Computed values

formula; symmetry; case; theory; remark; result
Al(CH3)3 adsorbed on Al-terminated θ-CuAl2(001) precovered with 8.2 Cl per nm²; -; 1.46 nm² cell; RPBE//rev-vdW-DF2; "the same calculation in rev-vdW-DF2 missed its lab check on clean surfaces; the surface itself rearranges"; chemisorption or physisorption energy (negative if bound) 0.53 eV
PtAl; P2_13; V(Al) defect; RPBE + dilute-defect thermodynamics with r2SCAN vibrations; the same calculation in r2SCAN missed its lab check on diffusion in compounds; "log₁₀ of the thermal-equilibrium defect concentration per lattice site at 400 °C at exact stoichiometry -10.7; log10 of the equilibrium defect concentration per lattice site at 400 °C with 0.2 at.% excess Al -16.4; log10 of the equilibrium defect concentration per lattice site at 400 °C with 0.2 at.% excess Pt -7.0"
H2 adsorbed on the Co/Si termination of CoSi(100); -; -; rev-vdW-DF2; -; "shortest H–Co bond length between adsorbate and surface 1.61 Å; hydrogen–hydrogen bond length in the adsorbate 0.88 Å"
β-Si3N4(0001) with 6.0 NH2 and 6.0 NH per nm²; -; "reaction Hf-N-H* + BCl3 → Hf-N-BCl2* + HCl (next cycle's ligand exchange; following N-H* + HfCl4 → N-HfCl3* + HCl and then N-HfCl3* + NH3 → N-HfCl2(NH2)* + HCl and then N-HfCl2(NH2)* + NH3 → N-HfCl(NH2)2* + HCl and then N-HfCl(NH2)2* + NH3 → N-Hf(NH2)3* + HCl; the grafted Hf is bonded to one N and two NH2 of the surface), 1.50 nm² cell"; HSE06-D3(BJ)//r2SCAN+rVV10; r2SCAN+rVV10 missed its lab check on barriers; "E_a from an intermediate 0.91 eV; TS energy vs. separated reactants -1.84 eV; activation energy of the reverse reaction starting from an intermediate 1.34 eV; E_a,overall incl. desorption (largest energy increase from any state to a later one) 1.39 eV"
Ni(CH2CCH2)* on the Ni-terminated δ-Ni2Si(100) surface (axes b < a < c); -; -; RPBE//rev-vdW-DF2; the same calculation in rev-vdW-DF2 missed its lab check; formation energy w.r.t. Ni(s) + CH4(g) + H2(g) 3.87 eV
Si dangling bond backed by two Si and one Ge near the interface of the HfO2/SiO2 stack on Si0.5Ge0.5(001) strained to Si; -; 0.5 Å into the Si0.5Ge0.5 from interface 1, the upper (001) face of Si0.5Ge0.5 against SiO2, total charge 0, reaction: Si• + H2 → Si-H + H; LC-ωPBE; "one path at one site in one model; the bonds that change differ from those named; the released atom ends up bonded, not free; the same calculation in HSE06 missed its lab check"; "activation energy of the forward reaction 1.50 eV; E_TS − E_FS 1.32 eV; energy of the final state relative to the initial state 0.19 eV"
an isolated pair of neutral H and Hf atoms; -; lowest electronic state found, relative to the separate atoms; scalar-relativistic ωB97M-V; "not checked against measurements; lacks spin-orbit coupling, which matters here"; "pair interaction energy at an interatomic distance of 0.45 Å 171.5 eV; pair interaction energy at an interatomic distance of 0.5 Å 126.5 eV; pair interaction energy at an interatomic distance of 0.6 Å 71.19 eV; pair interaction energy at an interatomic distance of 0.7 Å 41.61 eV; pair interaction energy at an interatomic distance of 0.8 Å 24.93 eV; pair interaction energy at an interatomic distance of 0.9 Å 14.97 eV"
rutile TiO2 with 1 Sr for Ti and 1 O vacancy in 8 formula units; -; lowest arrangement found, stress-free, space group Cm, the ideal rutile cell's axes a ≤ b; LDA; "the same calculation in r2SCAN+rVV10 missed its lab check; the cell is polar, so this may be a frozen ferroelectric's response; its symmetry isn't settled; undoped rutile TiO2 comes out much too soft"; "soft phonon frequency for polarization along a -13 cm⁻¹; soft-mode frequency ω_s in the b direction -13 cm⁻¹; frequency of the c-polarised soft phonon 285 cm⁻¹; Δε_soft/ε_ion along a 0.39; soft-mode fraction of the ionic dielectric constant along b 0.39; soft-mode fraction of the ionic dielectric constant along c 0.14"
initially clean wurtzite ZnO(10-10) surface after adsorption of 0.7 HF molecules per nm²; -; A = 1.34 nm² per surface cell; r2SCAN+rVV10; from a provisional projection; "average F–Zn ICOHP of added F bonded to 2 Zn -1.49 eV; ICOBI_avg (F–Zn) for added F with 2 F–Zn bonds 0.18"
gaseous TaO(OMe)2; -; name: dimethoxooxotantalum; CCSD(T)//ωB97X-D3(BJ); not checked against measurements; "vertical IP 7.69 eV; adiabatic ionisation energy 7.23 eV; VEA 0.96 eV; adiabatic EA 1.11 eV; anion vertical electron detachment energy (VEDE) 1.19 eV"
Br⁻ + WClBr2⁺ ion-pair channel of gas-phase WClBr3 under electron impact; -; -; CCSD(T)//ωB97X-D3(BJ); "not checked against measurements; a ground state's spin is unsure"; 0 K thermochemical threshold energy 7.97 eV
InGaZnO4 (amorphous, low density, 4.75 g/cm³); -; In atom (bonded to 5 O at 2.04 to 2.23 Å) (the higher in coupling of 2 such), quenched sample no. 8, free of defects; LAK on r2SCAN geometries; "such values missed their lab check, which had only other elements; a learned potential made the glass"; quadrupole coupling constant C_Q of ¹¹⁵In 188 MHz
the aqueous cleavage of the Si-Cl bond of SiCl(OH)2-Cl by F⁻; -; 3 further explicit waters, etchant at 1 mol/L, associative path; ωB97M-V/SMD//B3LYP-D4; this method missed its lab check; "gas-phase electronic contribution to ΔG‡ at 25 °C -144.8 kJ/mol; continuum solvation component of the Gibbs free energy barrier at 25 °C 96.7 kJ/mol; ZPE contribution to ΔG‡ at 25 °C 15.1 kJ/mol; thermal enthalpy contribution to the Gibbs free energy of activation at 25 °C -5.2 kJ/mol; −TΔS contribution to ΔG‡ at 25 °C 66.6 kJ/mol"
wurtzite AlN; P6_3mc; Sn(Al) defect, charge -1, atom: Al with 5 N at 1.95 to 2.04 Å, 4.7 Å from the defect; HSE06 ΔSCF on r2SCAN geometries; such values missed their lab check, which had only other elements; Al 2p BE shift vs. pristine crystal -0.73 eV
the gas-phase dissociative ionization e⁻ + MgCpH → MgH⁺ + Cp + 2 e⁻; -; -; B2GP-PLYP-D3(BJ)//ωB97X-D3(BJ); not checked against measurements; 0 K thermochemical threshold energy 10.66 eV
pristine Ge(100) with tilted dimers in a p(2×2) arrangement; -; BCl3 adsorbed, slab cell with a surface area of 1.28 nm²; r2SCAN+rVV10; the adsorbed molecule has a nearly broken bond; "shortest distance from the molecule's B to the surface's Ge 2.10 Å; shortest distance from the molecule's Cl to the surface's Ge 2.41 Å; adsorption-induced elongation of the molecule's longest-stretched B-Cl bond 25 %"
the gas-phase dissociation TiCl3(acac) → TiCl3 + acac; -; acac: acetylacetonato; B2GP-PLYP-D3(BJ)//ωB97X-D3(BJ); not checked against measurements; bond dissociation energy (BDE) at 0 K 4.11 eV
AlCl3 adsorbed on α-quartz SiO2(10-10) with 7.6 vicinal silanols per nm²; -; molecular adsorbate, areal density 0.76 nm⁻²; RPBE-D3//r2SCAN+rVV10; the same calculation in r2SCAN+rVV10 missed its lab check; adsorption energy referenced to half a gas-phase Al2Cl6 molecule -0.85 eV
Co(0001) with adsorbed CCHC; -; -; rev-vdW-DF2; -; "q_Bader(ads) -1.00 e; change in work function due to adsorption of one adsorbate per 0.85 nm² -0.19 eV; top harmonic vibrational frequency of the adsorbed species 3026 cm⁻¹"
gas-phase reaction Sb(nPr)Cl2 → SbCl2 + nPr; -; -; a collision-limit estimate on PBE0-D3(BJ); not checked against measurements; "upper-bound log10 k(p→∞) at 200 °C, with k in s⁻¹ -5.8; upper-bound log10 k(p→∞) at 300 °C, with k in s⁻¹ -1.3; upper-bound log10 k(p→∞) at 400 °C, with k in s⁻¹ 1.8"
TaN; P-6m2; WC structure, under uniaxial compressive stress along [0001]; r2SCAN; -; "true stress in compression at 0.8% strain 6.63 GPa; true stress in compression at 2% strain 17.1 GPa; true stress in compression at 4% strain 35.8 GPa; true stress in compression at 6% strain 56.7 GPa; true stress in compression at 8% strain 79.9 GPa; true stress in compression at 10% strain 105.5 GPa"
gas-phase ion-pair formation e⁻ + RuCp(CO) → Ru(CO)⁺ + Cp⁻ + e⁻; -; -; r2SCAN-D4//ωB97X-D3(BJ); not checked against measurements; 0 K thermochemical threshold energy 9.60 eV
Si(100)(2×1) saturated with one OH/H pair per dimer (all OH on one side of the row); -; full inhibitor layer of butanethiol (bound by BuSH + OH* → C4H9S* + H2O), A = 1.18 nm², θ = 3.4 molecules nm⁻²; r2SCAN+rVV10; "this method missed its lab check on layers' densities and losses; this layer may not form"; "average ΔE of reaction per molecule -0.15 eV; re-adsorption reaction energy of the least strongly bound molecule -0.10 eV"
bare Cu(111) surface; -; "reaction Hf(NMe2)4 → Hf(NMe2)3* + NMe2* (Hf(NMe2)4 = tetrakis(dimethylamido)hafnium) at a full inhibitor layer of iodoethane (bound by EtI → C2H5* + I*; 2.7 per nm²), less one molecule per cell,, slab cell with a surface area of 1.48 nm²"; r2SCAN+rVV10; the inhibitors move aside, over an unknown barrier; "Hf–N distance between the reacting atoms in the transition state 3.00 Å; Hf–Cu distance between the reacting atoms in the transition state 3.08 Å; N–Cu distance between the reacting atoms in the transition state 2.04 Å"
α-AuSe; -; r²SCAN geometry, b < c < a setting; r2SCAN; without dispersion, so weakly bound layers or chains may lie too far apart; ρλ product (constant mean free path, from the direction-averaged conductivity) 116 ×10⁻¹⁶ Ω m²
monoclinic HfO2; -; H(i)–S(O) pair, charge -1, at a 3-fold site of O, C1 symmetry, local vibrational mode: the 3rd highest of 3; HSE06 at r2SCAN's lattice; -; harmonic vibrational frequency 939 cm⁻¹
H–acac bond cleavage in adsorbed Hacac to give acac* and H* on the (111) face of Pt; -; Hacac: acetylacetone (enol), acac: acetylacetonate; RPBE//rev-vdW-DF2; the reactant is unbound in this method, so this means little; forward barrier E_a,fwd, referenced to the adsorbed reactant 0.45 eV
clean Si(001)-(2×1) with one subsurface P atom just below the reaction site; -; reaction SiH4(g) → SiH3* + H* (dissociative adsorption) at the two atoms of one dimer (bare Si and bare Si), lateral cell area of 2.36 nm²; HSE06-D3(BJ)//r2SCAN+rVV10; "r2SCAN+rVV10 missed its lab check on barriers; its electronic state is in doubt"; "activation barrier from the adsorbed state 0.24 eV; TS energy vs. separated reactants -0.26 eV; energy barrier of the reverse step 2.18 eV; ΔE‡_overall, largest rise from any state to a subsequent one 0.24 eV"
planar-constrained hexagonal h-AlN with 16.7% of the cations replaced by Sb; -; relaxed lattice parameters and positions (zero stress), one Al40Sb8N48 SQS, no configurational averaging; r2SCAN+rVV10; -; "mean q_B(Al) 2.51 e; mean q_B(Sb) 1.55 e; mean q_B(N) -2.35 e"
amorphous TiO2 with 4.1 OH per nm²; -; "tetrakis(dimethylamido)hafnium adsorbed on a full inhibitor layer of bis(dimethylamino)dimethylsilane (bound by SiMe2(NMe2)2 + H* → SiC4H12N* + C2H7N; 2.0 per nm²), 1.46 nm² cell, gas at 10 Pa"; transition-state theory on HSE06-D3(BJ)//r2SCAN+rVV10; "not checked against measurements; one patch of a glass that a learned potential made; with estimated vibrations"; log10 θ_mol,eq (fractional, non-reactive) at 250 °C -6.4
Mo growth on Mo(110) by thermal ALD, half-cycle A: MoO2I2, half-cycle B: SiH(CH3)3; -; doses: 10 Pa for 2 s then 100 Pa for 10 s, with 5 s purges; a mean-field microkinetic model on optB88-vdW//rev-vdW-DF2 (worse than guessing on published processes); "this model missed its lab check; some by-products' volatility is assumed; saturation is unsure, as dense layers rebuild the surface; no growth of Mo, with solid SiO2 favoured; that may be false, as this functional puts deposition too far uphill; not yet steady"; net per-cycle Mo growth at 400 °C 0.00 atoms/nm²
B-doped silica glass with B/Si = 4/15 (simulated as Si30B8O72); -; reaction Si-O + HF → Si-F + H-O of one molecule with one Si-O bond, one representative site, d(Si–O) = 1.63 Å, ∠Si–O–Si = 126°, attacked Si bound to 4 O, leaving O to 2 Si; r2SCAN+rVV10; "this method missed its lab check on reaction energies; the glass is a bond-switching model"; reaction energy relative to the gas-phase molecule and the pristine glass (negative = exothermic) 0.21 eV